* VCr2C2 in No. 63: r²SCAN formation energy -0.2 eV per atom
* beta-P4S3I2: r2SCAN+rVV10 formation energy -0.1 eV per atom
* CuCo7As16O48 in No. 12: r2SCAN+U formation energy -1.4 eV per atom
* Ca(HSO4)2 in P-1: r2SCAN+rVV10 formation energy -1.8 eV per atom
* Ba2PbO4 in No. 55: GGA-PBEsol formation energy -2.0 eV per atom
* Ta7S12 in C2/m: r2SCAN+rVV10 formation energy -1.2 eV per atom
* Rb2O in No. 166: HSE06+D3 formation energy -1.0 eV per atom; vs experiment: Rb2O (antifluorite, Fm-3m): formation enthalpy -330 kJ/mol (298 K)
* TlPO4 in No. 141: r2SCAN+rVV10 formation energy -1.8 eV per atom